First-principles data

When TiPdNiAu in I-4m2 is calculated with EAM (force field), the Voigt–Reuss–Hill shear modulus is 34.57 GPa, the Young's modulus (Voigt–Reuss–Hill average) is 95.64 GPa, the elastic stiffness coefficient c11 is 159.9 GPa, the elastic stiffness coefficient c12 is 126.5 GPa, the elastic stiffness coefficient c13 is 126.0 GPa and the elastic stiffness coefficient c33 is 154.2 GPa.
We ran EAM (force field) on Ti3CuAl2 in P2/m and found that its Voigt–Reuss–Hill shear modulus is 32.71 GPa, its Young's modulus (Voigt–Reuss–Hill average) is 88.43 GPa, its Poisson's ratio (Voigt–Reuss–Hill average) is 0.352, its polycrystalline P-wave velocity is 5.711 km/s, its polycrystalline transverse sound velocity is 2.730 km/s and its Debye temperature derived from elastic moduli is 359.3 K.
We ran PET-MAD-S 1.6 (machine-learned potential) on YSc2Al3N6 in P2/m and found that its Voigt–Reuss–Hill shear modulus is 138.3 GPa, its Young's modulus (Voigt–Reuss–Hill average) is 329.1 GPa, its highest Gamma-point phonon wavenumber of the calculated cell is 756.4 cm-1, its Poisson's ratio (Voigt–Reuss–Hill average) is 0.189, its polycrystalline P-wave velocity is 9.104 km/s and its polycrystalline transverse sound velocity is 5.636 km/s.
When MgCd₃Zn₂Te₆ in Cm is calculated with MACE-MPA-0 (machine-learned potential), the Voigt–Reuss–Hill shear modulus is 14.00 GPa, the Young's modulus (Voigt–Reuss–Hill average) is 37.30 GPa, the highest Gamma-point phonon wavenumber of the calculated cell is 231.6 cm-1, the Poisson's ratio (Voigt–Reuss–Hill average) is 0.333, the polycrystalline P-wave velocity is 3.305 km/s and the polycrystalline transverse sound velocity is 1.656 km/s.
When AgLaO₂ in R3̄m is calculated with HSE06 hybrid DFT, the Voigt–Reuss–Hill shear modulus is 26.49 GPa, the Young's modulus (Voigt–Reuss–Hill average) is 72.89 GPa, the elastic stiffness coefficient c11 is 154.0 GPa, the elastic stiffness coefficient c12 is 61.69 GPa, the elastic stiffness coefficient c13 is 65.33 GPa and the elastic stiffness coefficient c33 is 191.7 GPa.
We ran PET-OMat-S (machine-learned potential) on Ti₆VCrMn₈ in I4/mmm and found that its Voigt–Reuss–Hill shear modulus is 69.10 GPa, its Young's modulus (Voigt–Reuss–Hill average) is 181.0 GPa, its highest Gamma-point phonon wavenumber of the calculated cell is 322.3 cm-1, its mixing enthalpy with respect to P4/mmm Ti₃VMn₄ and P4/mmm Ti₃CrMn₄ is -2.769 meV per atom, its Poisson's ratio (Voigt–Reuss–Hill average) is 0.309 and its polycrystalline P-wave velocity is 6.106 km/s.
When ZrPd₂Zn₂ in P4/mbm is calculated with MACE-MPA-0 (machine-learned potential), the Voigt–Reuss–Hill shear modulus is 43.41 GPa, the Young's modulus (Voigt–Reuss–Hill average) is 117.2 GPa, the elastic stiffness coefficient c11 is 178.1 GPa, the elastic stiffness coefficient c12 is 105.7 GPa, the elastic stiffness coefficient c13 is 97.96 GPa and the elastic stiffness coefficient c33 is 208.1 GPa.
When La5Ag4Cu in P4/mmm is calculated with PET-MAD-S 1.6 (machine-learned potential), the Voigt–Reuss–Hill shear modulus is 8.55 GPa, the Young's modulus (Voigt–Reuss–Hill average) is 24.34 GPa, the elastic stiffness coefficient c11 is 58.56 GPa, the elastic stiffness coefficient c12 is 52.70 GPa, the elastic stiffness coefficient c13 is 49.63 GPa and the elastic stiffness coefficient c33 is 58.98 GPa.
When TaNbWMo₃ in P2₁/m is calculated with SevenNet-l3i5 (machine-learned potential), the Voigt–Reuss–Hill shear modulus is 44.68 GPa, the Young's modulus (Voigt–Reuss–Hill average) is 125.9 GPa, the Poisson's ratio (Voigt–Reuss–Hill average) is 0.409, the polycrystalline P-wave velocity is 4.844 km/s, the polycrystalline transverse sound velocity is 1.899 km/s and the Debye temperature derived from elastic moduli is 250.9 K.
When Hf₃ZrNi₂Ge₂Si₂ in Cm is calculated with SevenNet-l3i5 (machine-learned potential), the Voigt–Reuss–Hill shear modulus is 65.50 GPa, the Young's modulus (Voigt–Reuss–Hill average) is 172.7 GPa, the highest Gamma-point phonon wavenumber of the calculated cell is 400.1 cm-1, the mixing enthalpy with respect to C2/m Hf₂NiGeSi and C2/m Zr₂NiGeSi is 8.198 meV per atom, the Poisson's ratio (Voigt–Reuss–Hill average) is 0.319 and the polycrystalline P-wave velocity is 5.044 km/s.
When Sr₂MgS₂I₂ in I4/mmm is calculated with MACE-MPA-0 (machine-learned potential), the Voigt–Reuss–Hill shear modulus is 17.11 GPa, the Young's modulus (Voigt–Reuss–Hill average) is 44.22 GPa, the elastic stiffness coefficient c11 is 68.37 GPa, the elastic stiffness coefficient c12 is 31.07 GPa, the elastic stiffness coefficient c13 is 17.48 GPa and the elastic stiffness coefficient c33 is 55.68 GPa.
We ran HSE06 hybrid DFT on ordered Al₀.₂₅In₀.₇₅N in Pm3̄m and found that its Voigt–Reuss–Hill shear modulus is 125.9 GPa, its Young's modulus (Voigt–Reuss–Hill average) is 314.3 GPa, its Poisson's ratio (Voigt–Reuss–Hill average) is 0.248, its polycrystalline P-wave velocity is 7.016 km/s, its polycrystalline transverse sound velocity is 4.060 km/s and its Debye temperature derived from elastic moduli is 592.4 K.
We ran MACE-MPA-0 (machine-learned potential) on YZr₂Zn₉ in R3̄m and found that its Voigt–Reuss–Hill shear modulus is 46.86 GPa, its Young's modulus (Voigt–Reuss–Hill average) is 117.9 GPa, its elastic stiffness coefficient c11 is 134.3 GPa, its elastic stiffness coefficient c12 is 46.08 GPa, its elastic stiffness coefficient c13 is 54.24 GPa and its elastic stiffness coefficient c33 is 156.8 GPa.
We ran PET-OMat-S (machine-learned potential) on Ba₂MnB₂O₆ in C2/m (remark: not the ground state) and found that its Voigt–Reuss–Hill shear modulus is 35.53 GPa, its Young's modulus (Voigt–Reuss–Hill average) is 92.62 GPa, its Poisson's ratio (Voigt–Reuss–Hill average) is 0.303, its polycrystalline P-wave velocity is 5.037 km/s, its polycrystalline transverse sound velocity is 2.675 km/s and its Debye temperature derived from elastic moduli is 372.9 K.
When NiRhF6 in P312 is calculated with MACE-MPA-0 (machine-learned potential), the Voigt–Reuss–Hill shear modulus is 37.73 GPa, the Young's modulus (Voigt–Reuss–Hill average) is 91.14 GPa, the elastic stiffness coefficient c11 is 96.30 GPa, the elastic stiffness coefficient c12 is 29.28 GPa, the elastic stiffness coefficient c13 is 30.33 GPa and the elastic stiffness coefficient c33 is 95.25 GPa.
When Sr₆ZrO₈ in Fm3̄m is calculated with DFT (PBEsol), the Voigt–Reuss–Hill shear modulus is 58.51 GPa, the Young's modulus (Voigt–Reuss–Hill average) is 145.1 GPa, the elastic stiffness coefficient c11 is 176.7 GPa, the elastic stiffness coefficient c12 is 51.11 GPa, the elastic stiffness coefficient c44 is 55.84 GPa and the Poisson's ratio (Voigt–Reuss–Hill average) is 0.240.
We ran PET-MAD-S 1.6 (machine-learned potential) on Nb₄B₂SnS in P6̄m2 and found that its Voigt–Reuss–Hill shear modulus is 92.75 GPa, its Young's modulus (Voigt–Reuss–Hill average) is 231.8 GPa, its elastic stiffness coefficient c11 is 263.0 GPa, its elastic stiffness coefficient c12 is 73.67 GPa, its elastic stiffness coefficient c13 is 124.0 GPa and its elastic stiffness coefficient c33 is 220.1 GPa.
We ran PET-MAD-S 1.6 (machine-learned potential) on La₄AsTe₃ in I4/mmm and found that its Voigt–Reuss–Hill shear modulus is 25.89 GPa, its Young's modulus (Voigt–Reuss–Hill average) is 67.76 GPa, its elastic stiffness coefficient c11 is 148.4 GPa, its elastic stiffness coefficient c12 is 15.54 GPa, its elastic stiffness coefficient c13 is 17.90 GPa and its elastic stiffness coefficient c33 is 132.8 GPa.
When AuAgSn₂ in P2₁/m is calculated with PET-OMat-S (machine-learned potential), the Voigt–Reuss–Hill shear modulus is 14.52 GPa, the Young's modulus (Voigt–Reuss–Hill average) is 40.55 GPa, the Poisson's ratio (Voigt–Reuss–Hill average) is 0.397, the polycrystalline P-wave velocity is 2.923 km/s, the polycrystalline transverse sound velocity is 1.210 km/s and the Debye temperature derived from elastic moduli is 143.9 K.
When CdSnSb2 in I-42d is calculated with GAM, the Voigt–Reuss–Hill shear modulus is 16.88 GPa, the Young's modulus (Voigt–Reuss–Hill average) is 42.70 GPa, the elastic stiffness coefficient c11 is 45.70 GPa, the elastic stiffness coefficient c12 is 22.29 GPa, the elastic stiffness coefficient c13 is 22.81 GPa and the elastic stiffness coefficient c33 is 45.32 GPa.
When Ba₄TeSeH₄ in Cmmm is calculated with r2SCAN meta-GGA, the Voigt–Reuss–Hill shear modulus is 17.46 GPa, the Young's modulus (Voigt–Reuss–Hill average) is 44.73 GPa, the mixing enthalpy with respect to I4/mmm Ba₂TeH₂ and I4/mmm Ba₂SeH₂ is 11.01 meV per atom, the Poisson's ratio (Voigt–Reuss–Hill average) is 0.281, the polycrystalline P-wave velocity is 3.420 km/s and the polycrystalline transverse sound velocity is 1.887 km/s.
We ran PET-MAD-S 1.6 (machine-learned potential) on Y₆PdBi₂ in P6̄2m and found that its Voigt–Reuss–Hill shear modulus is 31.48 GPa, its Young's modulus (Voigt–Reuss–Hill average) is 80.09 GPa, its elastic stiffness coefficient c11 is 98.96 GPa, its elastic stiffness coefficient c12 is 41.65 GPa, its elastic stiffness coefficient c13 is 40.93 GPa and its elastic stiffness coefficient c33 is 83.98 GPa.
When TiNbSi in P-62m is calculated with PET-MAD-S 1.6 (machine-learned potential), the Voigt–Reuss–Hill shear modulus is 92.97 GPa, the Young's modulus (Voigt–Reuss–Hill average) is 234.7 GPa, the elastic stiffness coefficient c11 is 292.5 GPa, the elastic stiffness coefficient c12 is 97.77 GPa, the elastic stiffness coefficient c13 is 112.8 GPa and the elastic stiffness coefficient c33 is 251.5 GPa.
We ran Stillinger-Weber (force field) on HgZn₃S₃Se in R3m and found that its Voigt–Reuss–Hill shear modulus is 27.96 GPa, its Young's modulus (Voigt–Reuss–Hill average) is 75.33 GPa, its elastic stiffness coefficient c11 is 123.7 GPa, its elastic stiffness coefficient c12 is 61.52 GPa, its elastic stiffness coefficient c13 is 60.40 GPa and its elastic stiffness coefficient c33 is 127.6 GPa.
We ran SevenNet-0 (machine-learned potential) on Ca₂CdSbBr₃ in P4/mmm and found that its Voigt–Reuss–Hill shear modulus is 12.05 GPa, its Young's modulus (Voigt–Reuss–Hill average) is 32.14 GPa, its highest Gamma-point phonon wavenumber of the calculated cell is 184.0 cm-1, its Poisson's ratio (Voigt–Reuss–Hill average) is 0.334, its polycrystalline P-wave velocity is 3.472 km/s and its polycrystalline transverse sound velocity is 1.735 km/s.
We ran PET-OMat-S (machine-learned potential) on Mg₆AuBi₂ in P6̄2m and found that its Voigt–Reuss–Hill shear modulus is 15.96 GPa, its Young's modulus (Voigt–Reuss–Hill average) is 42.79 GPa, its elastic stiffness coefficient c11 is 68.67 GPa, its elastic stiffness coefficient c12 is 35.02 GPa, its elastic stiffness coefficient c13 is 32.47 GPa and its elastic stiffness coefficient c33 is 65.78 GPa.
When Sc₆Sn₂O in P3̄m1 is calculated with MACE-MPA-0 (machine-learned potential), the Voigt–Reuss–Hill shear modulus is 44.63 GPa, the Young's modulus (Voigt–Reuss–Hill average) is 112.3 GPa, the elastic stiffness coefficient c11 is 138.9 GPa, the elastic stiffness coefficient c12 is 56.93 GPa, the elastic stiffness coefficient c13 is 39.22 GPa and the elastic stiffness coefficient c33 is 149.6 GPa.
We ran PET-MAD-S 1.6 (machine-learned potential) on La3Pt2Ge4 in C2/m and found that its Voigt–Reuss–Hill shear modulus is 37.65 GPa, its Young's modulus (Voigt–Reuss–Hill average) is 97.25 GPa, its Poisson's ratio (Voigt–Reuss–Hill average) is 0.292, its polycrystalline P-wave velocity is 3.813 km/s, its polycrystalline transverse sound velocity is 2.068 km/s and its Debye temperature derived from elastic moduli is 241.6 K.
When HfNbTi₃C₅ in I4mm is calculated with SevenNet-0 (machine-learned potential), the Voigt–Reuss–Hill shear modulus is 150.2 GPa, the Young's modulus (Voigt–Reuss–Hill average) is 380.4 GPa, the elastic stiffness coefficient c11 is 457.7 GPa, the elastic stiffness coefficient c12 is 227.8 GPa, the elastic stiffness coefficient c13 is 121.4 GPa and the elastic stiffness coefficient c33 is 585.3 GPa.
When BaIrNiCu in R3m is calculated with MACE-MPA-0 (machine-learned potential), the Voigt–Reuss–Hill shear modulus is 31.17 GPa, the Young's modulus (Voigt–Reuss–Hill average) is 82.52 GPa, the elastic stiffness coefficient c11 is 194.1 GPa, the elastic stiffness coefficient c12 is 83.28 GPa, the elastic stiffness coefficient c13 is 21.35 GPa and the elastic stiffness coefficient c33 is 111.5 GPa.
We ran MACE-MPA-0 (machine-learned potential) on Mg₂GaAl₂InO₈ in Cm and found that its Voigt–Reuss–Hill shear modulus is 80.15 GPa, its Young's modulus (Voigt–Reuss–Hill average) is 206.2 GPa, its highest Gamma-point phonon wavenumber of the calculated cell is 677.2 cm-1, its mixing enthalpy with respect to R3m Mg₂GaAl₃O₈ and R3m Mg₂GaIn₃O₈ is 43.50 meV per atom, its Poisson's ratio (Voigt–Reuss–Hill average) is 0.286 and its polycrystalline P-wave velocity is 7.648 km/s.
When Ru3Ni2Cu in C2 is calculated with PET-OMat-S (machine-learned potential), the Voigt–Reuss–Hill shear modulus is 99.14 GPa, the Young's modulus (Voigt–Reuss–Hill average) is 258.9 GPa, the Poisson's ratio (Voigt–Reuss–Hill average) is 0.305, the polycrystalline P-wave velocity is 5.760 km/s, the polycrystalline transverse sound velocity is 3.048 km/s and the Debye temperature derived from elastic moduli is 436.4 K.